1. 4H-silicon carbide (space group P6_3mc, No. 186), Zn dopant on a Si site (Zn_Si), 4H polytype, charge +1, spin 3/2, on the hexagonal site of Si, about C3v symmetry, nucleus: Si with 4 C at 1.87 to 1.88 Å, 1.87 Å from the atom with the most spin, mean of 3 alike: DFT-HSE06 spin-up minus spin-down electron count in the atom's Voronoi cell 0.006 electrons, local s-channel spin population (PAW-sphere projection) -0.002 electrons, Np↑ − Np↓ in the atom's PAW sphere -0.003 electrons, Nd↑ − Nd↓ in the atom's PAW sphere 0.008 electrons
2. silicon-I, Os interstitial (Os_i), charge -1, spin 1/2, about D2d symmetry, nucleus: Si with 4 Si at 2.30 to 2.35 Å, 4.77 Å from the atom with the most spin, mean of 4 alike: PBEsol on HSE06 geometries spin-up minus spin-down electron count in the atom's Voronoi cell 0.006 electrons
3. m-hafnium dioxide, C dopant on an O site complexed with the O vacancy (C_O–V_O), charge -1, spin 1/2, on the O site with 4 Hf at a mean 2.20 Å and the O site with 3 Hf at a mean 2.08 Å, about C1 symmetry, nucleus: Hf with 5 O at 2.09 to 2.20 Å and 1 C at 2.11 Å, 4.1 Å from the atom with the most spin: PBEsol on HSE06 geometries spin-up minus spin-down electron count in the atom's Voronoi cell 0.153 electrons
4. beta-silicon nitride, Ge dopant on a Si site (Ge_Si), charge -1, spin 1/2, about Cs symmetry, nucleus: Si with 4 N at 1.73 to 1.74 Å, 4.51 Å from the atom with the most spin: r2SCAN on HSE06 geometries (remark: this charge is never the stable one) spin-up minus spin-down electron count in the atom's Voronoi cell 0.005 electrons
5. alpha-quartz silicon dioxide, Sn dopant on a Si site complexed with an O interstitial (Sn_Si–O_i), charge +2, spin 1, about C1 symmetry, nucleus: Sn with 5 O at 1.88 to 2.39 Å, part of the defect, 3.42 Å from the atom with the most spin: DD-PBE0 on HSE06 geometries spin-up minus spin-down electron count in the atom's Voronoi cell 0.000 electrons